Simulation summary

| Crystal | Space group | Method | K_0 [GPa] |
|---|---|---|---|
| BeHgS2 | P-4m2 | vdW-DF3-opt2 | 73 |
| NbMoSi2 | P3m1 | DFT (PBEsol) | 190 |